First-principles data

At the MACE-MPA-0 (machine-learned potential) level, La2ZrTiO7 [Cmc2_1, no. 36] (+2% uniaxial strain along [100]) shows a volume of 14.1 Å³ per atom.
At the DFT (PBE) level, Co2ZrSi2 [I4/mmm, no. 139] (+2% biaxial strain in the (001) plane, other dimensions held) shows a density of states within about 0.2 eV of the Fermi level of 0.624 states/eV per atom, an energy relative to the unstrained cell of 13.29 meV/atom and a mean in-plane stress, positive in tension of 7.600 GPa.
According to DFT (PBEsol), a two-dimensional structure of niobium(IV) selenide (NbSe2) has a work function of 5.57 eV.
At the HSE06@PBE level, GeSiO4 [Pmmm, no. 47] shows a theoretical band gap of 4.53 eV.